- tetragonal Ti3GeO8 in P-4m2, #115: r2SCAN+U bulk modulus 200 GPa
- monoclinic NaAgCu2O4 in C2/m, #12: HSE06 E_f -0.61 eV/atom
- orthorhombic ZnB12C2 in Imma, #74: r2SCAN mass density 3.36 g/cm³, energy above the convex hull of competing phases 71 meV/atom, E_coh per atom 6.09 eV/atom
- tetragonal Ag2ZnSiTe4 in I-4, #82, temperature: 300, bands: hse06, carriers: electrons, doping: 19: AMSET without the carriers' screening of phonons (r2SCAN's bands fitted to HSE06's, with spin-orbit coupling) electron mobility at 300 K (AMSET) 882 cm²/(V s), AMSET electron mobility along the second-best axis at 300 K 820 cm²/(V s), fraction of electron scattering due to polar phonons in the pure crystal at 300 K 94 %, polar optical phonon scattering rate of electrons in the pure crystal at 300 K 13.3 per ps, electron mobility at n = 10¹⁹ cm⁻³ and 300 K (AMSET) 297 cm²/(V s), electrical conductivity σ calculated with AMSET for 10¹⁹ cm⁻³ electron doping at 300 K 476 S/cm